First-principles data

a 2D In₂O₃ monolayer of the α-In₂Se₃ structure type (polar starting point (bottom metal in tetrahedra, top metal in octahedra), relaxed) was studied in r2SCAN+rVV10 (remark: not checked against measurements; the polar form has no barrier to reversal; another form is lower than the polar one), where its thickness between the outermost atomic planes equals 4.83 Å, its Δz of the middle anion above the metals' average equals 0.333 Å, its P_2D (out of plane, positive upward) equals -22.03 pC/m and its ΔV (vacuum above minus vacuum below) equals -2.488 V.